Simulation summary

At the LDA level, cubic TmZn in No. 221 shows a magnetic moment of 0.59 Bohr magnetons per atom.